First-principles data

We ran r²SCAN+rVV10 on LiBeBi in Pnma and found that its highest vibration at Γ, without the longitudinal shift is 418 cm⁻¹.
We ran Boltzmann equation in PET-MAD, on a structure that the potential relaxed and DFT didn't on Sc6MoO12 in R-3 (temperature: 300) and found that its share of the lattice thermal conductivity that is tunnelling between modes at 300 K by the Boltzmann equation in a learned potential is 23 %, its share of the heat-carrying phonons' scattering that is by four-phonon collisions at 300 K by the Boltzmann equation in a learned potential is 9 % and its free path beyond which half of the heat is carried at 300 K by the Boltzmann equation in a learned potential is 16.9 nm.
We ran r²SCAN+rVV10 on La2OSeF2 in R-3m, No. 166 and found that its magnetic moment is 0.00 μB per atom.
We ran r²SCAN on TaTiB in Fmmm, No. 69 and found that its formation energy is -0.55 eV per atom.